DFT results

1. free-standing (100) slab of tetragonal (P42/nmc) ZrO2 with 8 cation layers, orientation given for a 3.6 × 3.6 × 5.2 Å bulk cell, each surface carrying 3 adsorbed HCl per 37 Å²: r2SCAN+rVV10 (remark: not checked against measurements) tensile surface stress along the 5.20 Å in-plane lattice vector (compression negative) -1.88 N/m, diagonal component of the surface stress tensor perpendicular to the 5.20 Å lattice vector (tension taken as positive) 0.81 N/m, magnitude of the shear component of the surface stress along the 5.20 Å axis 0.05 N/m